{"compound": "Mo(CH3)F5* dissociation into MoF5* and CH3* on Mo(321)", "method": "r²SCAN+rVV10//rev-vdW-DF2", "remark": "this method puts whole depositions too far uphill", "energy of reaction with all species adsorbed separately [eV]": -1.69}
{"compound": "reaction Ir(cod)(Cp)* + O* → Ir(cyclo[CCHCHCHCH])(cod)* + OH* on Ir(111)", "system": "cod: 1,5-cyclooctadiene", "method": "optB88-vdW//rev-vdW-DF2", "remark": "this method puts whole depositions too far uphill", "energy of reaction with all species adsorbed separately [eV]": -2.40}
{"compound": "SiOCH model surface of methylated a-SiO2 (2.8 Si-CH3/nm², 1.4 OH/nm²)", "system": "reaction O-H* + SiMe2(nOct)(NMe2) → O-SiMe2(nOct)* + HNMe2 (SiMe2(nOct)(NMe2) = (dimethylamino)dimethyl(octyl)silane), 2.90 nm² periodic slab model", "method": "HSE06-D3(BJ)//r²SCAN+rVV10", "remark": "not checked against measurements; one patch of a glass that a learned potential made; the slab may have a lower form", "energy change of reaction from isolated reactants to adsorbed products [eV]": -1.72, "E(separated products) − E(separated reactants) [eV]": -1.32, "by-product desorption energy [eV]": 0.40}
{"compound": "clean (0001) facet of Ru", "system": "reaction Mo(C6H6)2 → C12H11Mo* + H* (by C-H scission), 1.01 nm² periodic slab model", "method": "r²SCAN+rVV10", "remark": "not checked against measurements; a structure isn't fully relaxed", "energy change from isolated reactants to adsorbed products, surface annealed [eV]": -4.14}
{"compound": "bare Rh(111)", "system": "etch step HCl(g) → Cl (on 3 Rh) + H (on 3 Rh) (HCl breaking its H-Cl bond), 0.99 nm² cell", "method": "RPBE//r²SCAN+rVV10", "remark": "not checked against measurements; its electronic state is in doubt; r2SCAN+rVV10's magnetism here may be an artefact", "reaction energy relative to the separated reactants [eV]": -0.99}
{"compound": "Si(100)-(2×1):F with one F on each dimer atom", "system": "etch step (*Si)SiF3 + F2(g) → *SiF + SiF4(g) (F2 breaking the last Si-Si back bond; once the site has reacted with 2 F2; Ge in place of one of the site's Si neighbours), in-plane supercell area: 1.18 nm2", "method": "HSE06-D3(BJ)//r²SCAN+rVV10", "remark": "not checked against measurements", "energy of reaction between the separated reactants and the separated products [eV]": -7.47}
{"compound": "the reaction Cu(CH3CH(CH2)CH3)* → Cu(CH3C(CH2)CH3)* + H* on Al-terminated θ-CuAl2(001)", "method": "rev-vdW-DF2", "remark": "this method puts whole depositions too far uphill", "energy of reaction with all species adsorbed separately [eV]": 0.16}
{"compound": "amorphous HfO2 with 6.7 OH/nm²", "system": "reaction [C5H9O2]* + Hf(NMe2)4 → NMe2* + [C5H9O2]Hf(NMe2)3* (Hf(NMe2)4 = tetrakis(dimethylamido)hafnium) at a full inhibitor layer of pivalic acid (bound by tBuCOOH + OH* → C5H9O2* + H2O; 3.3 per nm²), less one molecule per cell,, 1.19 nm² periodic slab model", "method": "r²SCAN+rVV10", "remark": "not checked against measurements; in the adsorbed product the ligand only bridges to the surface; one patch of a glass that a learned potential made", "energy change of reaction from isolated reactants to adsorbed products [eV]": -0.54}
{"compound": "the reaction Al(CH3)I2* → Al(CH3)I* + I* on Al-terminated γ-TiAl(110)", "method": "optB88-vdW//rev-vdW-DF2", "remark": "this method puts whole depositions too far uphill", "energy of reaction with all species adsorbed separately [eV]": 0.02}
{"compound": "clean (111) facet of Cu", "system": "reaction MoO2Cl2 → MoO2Cl* + Cl* at a full inhibitor layer of acetylacetone (enol) (bound by Hacac → C5H7O2* + ½ H2; 2.7 per nm²), less one molecule per cell,, 1.48 nm² periodic slab model", "method": "rev-vdW-DF2//r²SCAN+rVV10", "remark": "not checked against measurements; the inhibitors move aside, over an unknown barrier", "energy change of reaction from isolated reactants to adsorbed products [eV]": -1.71}
{"compound": "elementary step CH3CH2CH* + * → CH3CH2C* + H* on C54-TiSi2(111) with Si termination", "method": "optB88-vdW//rev-vdW-DF2", "remark": "not checked against measurements", "energy of reaction with all species adsorbed separately [eV]": 0.11}
{"compound": "bare Co(0001)", "system": "reaction MoO2Cl2 → MoOCl2* + O* at a full inhibitor layer of aniline (bound by aniline → C6H6N* + ½ H2; 2.0 per nm²), less one molecule per cell,, 1.47 nm² cell", "method": "r²SCAN+rVV10", "remark": "not checked against measurements; the inhibitors move aside, over an unknown barrier", "energy change of reaction from isolated reactants to adsorbed products [eV]": -2.34}
{"compound": "W(110) bearing 0.9 terrace Br per nm²", "system": "etch step *WBr3 + *Br → WBr4(g) (the W is an adatom, and takes Br from the terrace), in-plane supercell area: 1.13 nm2", "method": "r²SCAN+rVV10", "remark": "not checked against measurements; the initial surface has a lower form; the open-shell product is less sure", "energy change of reaction through to fully separated products [eV]": 6.40}
{"compound": "clean (10-10)-oriented GaN surface", "system": "reaction Si (adatom) + Ga (top layer) → Si (top layer) + Ga (adatom) (an adatom's exchange into the top layer), 1.32 nm² simulation cell", "method": "rev-vdW-DF2//r²SCAN+rVV10", "remark": "not checked against measurements", "energy of the products relative to the reactants [eV]": -1.67}